bare rutile TiO2(110), ordered monolayer of the phosphonic acid C6H6F9O3P (R-PO(OH)2 → RPO3H* + H*, R = 1H,1H,2H,2H-perfluorohexyl, H* on a surface anion), 2.09 molecules per nm², 2 per cell by rev-vdW-DF2 (remark: sensitive to the slab's thickness) => number of gauche bonds in the tails 0 per cell, mean number of bonds to the surface 2 per molecule, mean bond length from the molecule's O to the surface's Ti 2.02 Å
bare Ni(111), ordered monolayer of the alcohol C4H10O (R-OH → RO* + ½ H2, R = butyl), 4.81 molecules per nm², 1 per cell by rev-vdW-DF2 => number of gauche bonds in the tails 0 per cell, mean number of bonds to the surface 3 per molecule, mean bond length from the molecule's O to the surface's Ni 1.95 Å
bare Pt(111) substrate, ordered monolayer of the phosphonic acid C12H24F3O3P (R-PO(OH)2 → RPO3H* + ½ H2, R = 12,12,12-trifluorododecyl), areal density 4.28 nm⁻², 2-molecule supercell by rev-vdW-DF2 => number of gauche bonds in the tails 0 per cell, mean number of bonds to the surface 2 per molecule, mean bond length from the molecule's O to the surface's Pt 2.17 Å
bare tetragonal SrTiO3(001), TiO2-ended, ordered monolayer of the phosphonic acid C18H39O3P (R-PO(OH)2 → RPO3H* + H*, R = octadecyl, H* on a surface anion), areal density 3.3 nm⁻², 1-molecule supercell by rev-vdW-DF2 => number of gauche bonds in the tails 0 per cell, mean number of bonds to the surface 2 per molecule, mean bond length from the molecule's O to the surface's Ti 2.00 Å